Computed values

Within DFT-r2SCAN, L10 AuCu (P4/mmm) is found to have a density of states within about 0.2 eV of the Fermi level of 0.278 states/eV per atom. tetragonal CaZnGa6 (P4/mmm) was studied in r2SCAN+D3(BJ), where its calculated band gap equals 0.00 eV.